First-principles data

monoclinic HfO2 (P21/c), C on O's site next to Ti on Hf's site, charge -1, spin 1/2, on the O site with 4 Hf at a mean 2.20 Å, about C1 symmetry, nucleus: O with 3 Hf at 2.04 to 2.15 Å, 2.93 Å from the atom with the most spin by PBEsol on HSE06 geometries (remark: this charge is never the stable one) -> isotropic ¹⁷O hyperfine constant A_iso -6.64 MHz, ¹⁷O anisotropic HFCC A_aniso (A∥ = A_iso + 2A_aniso) -4.26 MHz, ¹⁷O quadrupole coupling constant -0.59 MHz, integrated spin magnetization in the atom's Voronoi volume 0.031 electrons
a-InGaZnO4 (6.9 OH/nm²), band of the Hf-O stretch of OH bonded to Ga and Hf (one mode per cell) at the reacting site after the step O-H* + HfCl4 → O-HfCl3* + HCl, 1.2 nm² surface cell by r²SCAN+rVV10 (remark: one small patch, and a learned potential made the glass; the product may have lower forms) -> mean bond length ⟨r⟩ of the stretching bonds 2.125 angstrom, bond-projected interatomic force constant in Cartesian coordinates 8.6 eV/Å², share of the assigned vibration in the band 76 %
dissociation of adsorbed CH3CH2OH into adsorbed CH2CH2OH and H on Mo(110) with 2.3 preadsorbed Cp ligands per nm², supercell area of 1.75 nm² by RPBE//rev-vdW-DF2 (remark: any barrier to entering the layer is left out) -> E_TS relative to the gas-phase reactant 1.39 eV
pristine (111) facet of Ir, ordered monolayer of the carboxylic acid C8H8O2 (R-COOH → RCOO* + ½ H2, R = benzyl), areal density 4.49 nm⁻², 2-molecule supercell by r²SCAN+rVV10 on rev-vdW-DF2 geometries (remark: not checked against measurements; a thicker slab probably binds a little more strongly) -> reaction energy per molecule relative to the uncoated surface and gas-phase molecules (negative = favorable) -1.37 eV
N diffusion along the Rh(111)/Al-terminated α-Al2O3(0001) coincidence interface, periodic interface cell with 3:1 surface cells, 30° between the lattices, Al2O3 strain -2.2% × -2.2% by DFT (r2SCAN) (remark: this method missed its lab check; an idealized interface; some host atoms leave their sites in the lowest form; the cell's two interfaces act on each other across the thin layer) -> energy difference between interstitial N and the most stable state of N there 0.00 eV
AlN in the zinc blende structure with titanium occupying 2.08% of the cation sites and carbon 2.08% of the anion sites, 0 GPa, Al47TiCN47 quasirandom supercell, single configuration by r²SCAN+rVV10 -> mean q_B(Al) 2.49 e, mean q_B(Ti) 1.92 e, mean q_B(N) -2.48 e, mean q_B(C) -2.54 e
NH3-assisted hydrolysis of the Ge–Si bond in the SiGe cluster model Ge(SiH3)2(OH)-SiH3 in aqueous solution, 3 additional explicit H₂O, etchant at 1 mol L⁻¹, associative reaction path by r²SCAN-D4/SMD//B3LYP-D4 (remark: this method missed its lab check; no saddle was found, so a constrained structure stands in for it) -> ΔG_TS2 relative to the free reactants (Ge-Si breaking, T = 25 °C) 114.3 kJ mol⁻¹
Ru (P63/mmc), Co randomly substituted for Ru, 12.0 per 100 host sites, ferromagnetic initial configuration by DFT-PBEsol -> root mean square deviation (RMSD) of atomic positions from the lattice sites 0.03 angstrom, max. principal strain vs. ideal crystal of equal volume, any cell, ±2 % points 0.1 %
Si(111), with one H on each top Si atom, ordered monolayer of the alkene C8H3F5 (Si-H* + R-CH=CH2 → Si-CH2CH2R*, R = pentafluorophenyl), 3.91 molecules per nm², 2 per cell by BEEF-vdW on rev-vdW-DF2 geometries (remark: this kind of calculation missed its lab check; such changes were mostly too negative) -> ΔΦ (vacuum level shift, no band bending) 1.04 eV
amorphous In-Ga-Zn-O (In:Ga:Zn = 4:1:1), In atom (bonded to 6 O at 2.15 to 2.25 Å), non-defective cell, melt-quench realization 7 by DFT (r2SCAN) (remark: such values missed their lab check, which had only other elements; a learned potential made the glass) -> indium-115 quadrupolar coupling C_Q 168 MHz, asymmetry parameter of the nuclear quadrupole interaction 0.84
amorphous Ga-Zn oxide (Ga:Zn = 5:1), Ga atom (neighbours O at 1.85, 1.89, 1.91 and 1.93 Å; nearest metal Ga at 3.05 Å; 3.97 Å from the defect) at an O vacancy (charge +2; the missing O was bonded to 3 Ga; nearest metals Ga at 1.9 Å, Ga at 2.8 Å, Ga at 2.9 Å, Ga at 3.1 Å and Ga at 3.6 Å) by LAK on r²SCAN geometries (remark: such values missed their lab check; a learned potential made the glass; includes a lasting rearrangement of the glass) -> nuclear quadrupole coupling constant C_Q of ⁷¹Ga -10.1 MHz, asymmetry parameter of the nuclear quadrupole interaction 0.79
reactant complex (RC) for the ligand-exchange reaction TaH3F2 + BH3 → TaH4F + BH2F in the gas phase, total electron spin 0 by ωB97X-D3(BJ) -> d(Ta–F) for the bond broken by the reaction 1.87 angstrom, Mayer bond order (MBO) of the Ta–F bond cleaved during the reaction 1.04, d(B–H) for the bond broken by the reaction 1.26 angstrom, Mayer bond order (MBO) of the B–H bond cleaved during the reaction 0.64, distance between the Ta and H atoms that become bonded in the reaction 2.03 angstrom, Mayer bond order (MBO) of the Ta–H bond created during the reaction 0.32
HfO2/SiO2 (IL)/Si(001), O atom (bonded to 2 Hf at 1.95 to 2.06 Å with an angle of 107°; 2.0 Å from the defect's centre; 3.1 Å into the amorphous HfO2 from the SiO2/HfO2 interface nearest the channel's upper face) at an O vacancy (charge +2; 4.5 Å into the amorphous HfO2 from the SiO2/HfO2 interface nearest the channel's upper face) in a stack by HSE06 ΔSCF (remark: atoms' shifts narrowly missed their lab check; one small model of the interface; includes a wider rearrangement of the stack; a final state kept from drawing electrons into an empty level) -> defect-induced shift in the O 1s binding energy of the same atom -0.66 eV
hexagonal La2O3, N_O-Al_La complex, charge -1, on the O site with 4 La at 2.37 to 2.45 Å, atom: Al with 3 O at 1.82 to 1.85 Å, 1 N at 1.86 Å and 1 La at 3.20 Å, part of the defect by r²SCAN ΔSCF (remark: such values missed their lab check, which had only other elements) -> Al 2p core-level binding energy shift relative to substitutional Al on the La site in charge state 0 -0.55 eV, Al 2p BE shift due to initial-state effects, relative to the Al-on-La defect at q = 0 -0.33 eV, final-state contribution to the Al 2p core-level shift relative to Al on the La site in charge state 0 -0.22 eV
tetragonal (P42/nmc) ZrO2 with N on 3.12% of the anion sites and compensating vacancies on 1.56% of the O sites, clamped to the polar phase's (001) plane at 0% biaxial strain, in its own lowest orientation, Zr32O61N2 cell by DFT (r2SCAN) (remark: the same calculation in r2SCAN+rVV10 missed its lab check) -> relative energy (polar Pca2_1 film = 0) 22.7 meV per formula unit
amorphous In-Ga oxide (In:Ga = 1:2), O atom (bonded to 3 Ga at 1.89 to 1.93 Å), defect-free, quenched sample 4 by DFT (r2SCAN) (remark: such values missed their lab check; a learned potential made the glass) -> ¹⁷O quadrupole coupling constant (C_Q) 6.17 MHz, asymmetry parameter of the nuclear quadrupole interaction 0.59